Task: estimate the r2SCAN on HSE06 geometries result for an Ir-on-Ga substitution in wurtzite gallium(III) nitride (charge +1, spin 1/2, about Cs symmetry, nucleus: Ga with 4 N at 1.94 to 1.98 Å, 3.26 Å from the atom with the most spin, mean of 2 alike) (remark: the isotropic part lacks core polarization; in a test radical the isotropic part was over 25% off the all-electron value).
Answer: gallium-69 contact hyperfine constant 43.5 MHz and b(⁶⁹Ga) (axial hf term, A∥ = a + 2b) 2.91 MHz